{"compound": "heavily magnesium-doped GaN (P63mc, 6.25% of the gallium replaced, 2.7×10²¹ dopant atoms/cm³)", "system": "periodically repeated neutral dopants, lattice constants fixed at the undoped r2SCAN values, no SOC", "method": "r2SCAN", "remark": "the same calculation in HSE06 missed its lab check", "calculated change in Eg with doping (host-like valence edge to host-like conduction edge) [eV]": 0.079}
{"compound": "SiGe (F-43m) with C on 0.926% of the Ge sites (2.2×10²⁰ cm⁻³)", "system": "ordered alloy, periodic array of neutral dopants, at the undoped r2SCAN lattice, no spin-orbit coupling", "method": "LAK on r2SCAN geometries", "remark": "the same calculation in HSE06 missed its lab check", "calculated change in Eg with doping (host-like valence edge to host-like conduction edge) [eV]": -0.004}